Calculated properties

When K₂AgAuZrS₄ (space group C222) is calculated with DFT-PBEsol, the energy relative to the composition-weighted average of K₂Ag₂ZrS₄ and K₂Au₂ZrS₄ in their C222 forms is 1.031 meV/atom. We ran HISS on a TaMn₄Al₃(110) slab (space group P4/mmm) (d_slab = 6.3 Å) and found that its work function is 4.28 eV. When a GaAlSSe₂(010) slab (space group Cc) (d_slab = 11.5 Å) is calculated with HSE12s+SOC, the conduction band minimum below the vacuum level is 3.60 eV. When Ag₂HgGeSe₄ (space group I-42m) is calculated with SevenNet-0 (machine-learned potential), the formation energy from the elements is -0.22 eV atom⁻¹. When iron on the cobalt site (Fe_Co) (site 1 of 2) in Ca₂Co₃O₈ (space group C2/m) (1-in-6 replacement) is calculated with hybrid DFT (HSE06), the DOS within ~0.4 eV of EF is 0.083 states/eV per atom, the spin polarisation near the Fermi level is -99.96 %, the net magnetic moment of the simulation cell (spin only) is 7 μB and the largest local magnetic moment (spin contribution) is 2.750 μB. We ran hybrid DFT (HSE06) on a neutral cobalt interstitial (Coᵢ) in MgCo (space group Fd-3m) (24-atom supercell) and found that its DOS within ~0.4 eV of EF is 0.373 states/eV per atom, its spin polarisation near the Fermi level is -27.92 %, its net magnetic moment of the simulation cell (spin only) is 24.47 μB and its largest local magnetic moment (spin contribution) is 2.196 μB. We ran hybrid DFT (HSE06) on gallium-III and found that its DOS within ~0.2 eV of EF is 0.318 states/eV per atom and its avg. Fermi velocity vF is 19.45 10⁵ m/s. We ran hybrid DFT (HSE06) on a (101)-oriented film of Nb₂Pt (t ≈ 12 Å, outermost Nb atoms replaced with Ta) and found that its work function is 4.54 eV.